At the r²SCAN level, the 12 non-hydroxyl O atoms (those within 4 Å of the defect) at interstitial H (charge -1; as a hydroxyl; nearest metals Ga at 2.3 Å, Zn at 2.4 Å, Zn at 2.6 Å, Zn at 2.7 Å and Zn at 3.0 Å) in amorphous gallium zinc oxide with an atomic Ga:Zn ratio of 1:2 (remark: not checked against measurements; a learned potential made the glass; metals trap two of the electrons, and in HSE06 such forms are almost never as stable as charge +1; includes a lasting rearrangement of the glass; without the cell's charged background, about 0.2 eV higher per unit of positive charge) shows an average defect-induced change in the initial-state O 1s binding energy of the same atoms of 0.09 eV. At the HSE06 level, a Si dangling bond (backed by two Si and one Ge, a model of the Pb1 centre) with added S near the interface of SiO2/Si0.75Ge0.25(001) strained to Si (1.0 Å into the Si0.75Ge0.25 from interface 1) (remark: one site in one model; the site was built around H, so may be tight; a lower structure may be missing; the passivant also bonds to other atoms; its rebonding leaves an atom further out short of a bond; its depth differs with its charge; not checked against measurements) shows a passivation reaction energy (negative if exothermic) exchanging atoms with orthorhombic S8 (Fermi level at mid-gap of Si0.75Ge0.25) of -1.23 eV and a passivation reaction energy (negative if exothermic) from H2S, releasing H2 (Fermi level at mid-gap of Si0.75Ge0.25) of -0.81 eV. At the rev-vdW-DF2 level, the band of the Si-O stretch of OH bonded to Si (mixed with the motion of the slab's own bonds; one mode per cell) at the reacting site after the step O-H* + O-SiCl3* → (O)2SiCl2* + HCl (earlier: SiCl4 binds at O-H and loses Cl as HCl) on amorphous SiO2 with 4.1 OH per nm² (1.5 nm² cell) (remark: one small patch, and a learned potential made the glass; the product may have lower forms) shows a mean bond distance of the stretching bonds of 1.613 angstrom. According to PBE0-D3(BJ)//ωB97X-D3(BJ), gaseous FeCpMe(CO)2⁻ (doublet, anion of: dicarbonyl(cyclopentadienyl)(methyl)iron) has a quartet-state electronic energy with respect to the doublet state of 0.13 eV. According to rev-vdW-DF2, the reaction Ni(CH2CHCH)* → Ni* + CH2CHCH* on Al-terminated Ni2Al3(10-11) has a stretched Ni-C bond length in the TS geometry (bond breaking) of 2.54 angstrom, a modulus of the imaginary harmonic frequency of the transition structure on a rigid slab of 125 cm⁻¹, a net adsorbate charge at the transition state from Bader analysis of -2.98 e and a ZPE correction to the forward barrier of -0.02 eV. At the r2SCAN on a learned potential's geometries level, an extra H atom in amorphous W36Si14N50 (mean over cells) (remark: a learned potential made the glass) shows a mean jump distance along the easiest infinite diffusion path of 1.9 angstrom. According to PBEsol with a finer k-mesh on r2SCAN+rVV10 geometries, the short-circuited Pt/o-Hf0.5Zr0.5O2/Pt heterostructure (polar Pca2_1 phase, all layers (111)-oriented) (6 cation planes thick, ordered alloy, fcc Pt strained to fit the film, abrupt single-domain model, polarization counted from cubic fluorite, with Y in place of all the outermost cations and 1/2 O removed for each outermost cation at its top interface, polarized toward the top interface) (remark: the same calculation in HSE06 missed its lab check; an electrode reconstructed) has an electron injection barrier at the electrode from which the polarization points away of 2.09 eV, an electron Schottky barrier height with polarization pointing toward the interface of 2.41 eV, a hole injection barrier at the electrode from which the polarization points away of 1.87 eV and a p-type SBH (polarization into the interface) of 1.55 eV. At the HSE06 level, O vacancy decorated with 2 H atoms near the amorphous Al2O3/amorphous SiO2 interface (5.2 Å into the amorphous Al2O3 from interface 1) (remark: one site in one model; a metastable level; the glass itself may hold the carrier; the passivant doesn't stay bonded at the defect; includes a wider rearrangement of the stack; an unsure charge correction; this method missed its lab check) shows an E(+3/+2) − E_V, with E_V of amorphous Al2O3 of 0.53 eV. At the r2SCAN+rVV10 level, a free-standing α-PbO2-type (Pbcn) TiO2(110) slab with 4 cation layers (indexed on a 4.5 × 5.5 × 4.9 Å cell, with 2 HF taken up on each face per 35 Å² cell) (remark: not checked against measurements) shows a tensile surface stress along the 4.88 Å in-plane lattice vector (compression negative) of -0.19 N/m, a surface stress component perpendicular to the 4.88 Å axis (positive in tension) of -0.17 N/m and a magnitude of the surface stress f_xy (x along the 4.88 Å cell edge) of 0.00 N/m. At the r2SCAN+rVV10 level, one triplet O2 molecule in a-HfAl2O5 (at one cell's bottleneck, in a ring of 3 Al, 1 Hf and 4 O atoms, centred 1.84 Å from the nearest atom of the undisturbed glass, closest contact O to O 2.11 Å, at the transition state) (remark: a learned potential made the glass; bonds of the glass change; the search can miss sites where the gas takes an electron or reacts; for the intact gas, which may also react with the glass; the gas is partly an ion, which semilocal DFT favours; some of the gas's spin passes to the glass; another electronic state may be lower; a lower path may be missing) shows a maximum guest harmonic frequency in the frozen-host approximation of 1050 cm⁻¹, a 2nd highest harmonic eigenfrequency of the guest with the glass immobilised of 430 cm⁻¹, a 3rd highest harmonic frequency of the guest (host atoms fixed) of 380 cm⁻¹, a 4th highest guest harmonic frequency in the frozen-host approximation of 340 cm⁻¹ and a 5th highest guest harmonic frequency in the frozen-host approximation of 230 cm⁻¹. At the LAK on r2SCAN geometries level, BP (F-43m) with O on 3.12% of the P sites (1.3×10²¹ cm⁻³) (periodic array of neutral dopants, at the undoped r2SCAN lattice, site symmetry 3m, no spin-orbit coupling) (remark: not checked against measurements) shows an O contribution to the conduction band minimum of 1.8 % and a CBM spin splitting (minority − majority) of -0.107 eV. At the transition-state theory on PBEsol with r2SCAN+rVV10's prefactor level, a single adatom of Ag at a step of type A (square microfacet) on Al(111) (remark: the same calculation in r2SCAN+rVV10 missed its lab check on barriers) shows a hop frequency per pathway along the bottom of the step at 25 °C of 1.5e+06 s⁻¹, a hop frequency per pathway along the bottom of the step at 100 °C of 2.8e+07 s⁻¹, a hop frequency per pathway along the bottom of the step at 250 °C of 7.6e+08 s⁻¹ and a hop frequency per pathway along the bottom of the step at 400 °C of 4.8e+09 s⁻¹.